| Compound | Space group | Theory | Result |
|---|---|---|---|
| LaCrO4(1 0 2) surface | P2_1/c | DFT (r2SCAN) | surface energy 0.65 J/m² |
| TaMoCo6 | P-6m2 | DFT (r2SCAN) | volume 11.8 Å³ per atom |